{"formula": "Sc₂VAsO₈", "sg": "I4̄m2, No. 119", "xc": "r2SCAN", "GH [GPa]": 66.03, "Young's modulus (Voigt–Reuss–Hill average) [GPa]": 174.6, "enthalpy of mixing ΔH_mix from the I41/amd end members ScVO₄ and ScAsO₄ [meV atom⁻¹]": 1.022, "VRH Poisson's ratio": 0.322, "longitudinal sound velocity vl (polycrystalline) [km s⁻¹]": 7.871, "polycrystalline shear wave velocity [km s⁻¹]": 4.035}
{"formula": "ZrPdAg(101̄0)", "sg": "P6₃/mmc, No. 194", "case": "12.3 Å thick", "xc": "rev-vdW-DF2", "remark": "doubtful: it includes the strain energy of another functional's geometry", "surface energy per unit area [J m⁻²]": 2.02}
{"formula": "Fe₂IrAl₃(110)", "sg": "P4/mmm, No. 123", "case": "4.1 Å thick", "xc": "HSE06", "magnetic moment [μB/atom]": 1.00}
{"formula": "Ca₄YSe₅(110)", "sg": "I4/mmm, No. 139", "case": "11.6 Å thick", "xc": "HSE06", "theoretical band-gap energy [eV]": 0.00}